Simulation summary

Compound	Symmetry	System	Functional	Calculated energy gap [eV]
CsRb2CdF5	#71	-0.75% biaxial strain in the (100) plane	HSE	6.29
Y5AuIn4	#123	-	HSE	0.00